BuSH adsorbed on bare θ-TaN(0001), ending in Ta, molecular adsorption, coverage 1.12 nm⁻² by rev-vdW-DF2 (remark: the same calculation in r2SCAN+rVV10 missed its lab check; the surface is metastable, as it has a lower form; at best metastable, as a reacted form is lower in r2SCAN+rVV10) => electronic adsorption energy ΔE_ads, exothermic negative -2.25 eV